The point defect V_O^{×} (next to 5 Li and 1 Ta) in lithium orthotantalate (I-43m, no. 217) (32 atoms per supercell, pure elements as reference) was studied in PBEsol, where its defect formation energy equals 6.78 eV.
Within PBEsol, As2Cs2In2O(010) surface (C2/m, no. 12) (10.8 Å thin film) is found to have an ionization potential of 3.87 eV.
The (111) surface of Hf6Zr2N (Fm-3m) (10.3 Å film) was studied in r2SCAN+SOC (remark: doubtful: it includes the strain energy of another functional's geometry), where its surface energy equals 1.88 J/m².
The point defect As_In^{×} (site 3 of 3) in AsIn6N5 (P31m, no. 157) (36 atoms per supercell, pure elements as reference) was studied in HSE06 (remark: doubtful: it includes the strain energy of another functional's geometry), where its defect formation energy equals 2.13 eV.